| Formula | Symmetry | Case | Theory | Result |
|---|---|---|---|---|
| face-centered cubic Sn | - | (110) facet, 6.8 Å film | PBE | N(E) within ~0.2 eV of E_F 0.431 states/eV per atom |
| B20 PtAl | P213 | (001) surface, 7.3 Å film | PBE | E_vac − E_F 4.6 eV |